Calculated properties

| Crystal | Theory | Shortest bond from adsorbate C to surface Ru [Å] | Shortest bond from adsorbate O to surface Ru [Å] | Longest C-C bond length within the adsorbate [Å] | C-O bond length within the adsorbate [Å] |
|---|---|---|---|---|---|
| cyclo[C(C(CH)(CH2))CH(O)CHC(C)CHCH] adsorbate on the (0001) surface of ruthenium | rev-vdW-DF2 | 2.02 | 2.05 | 1.54 | 1.44 |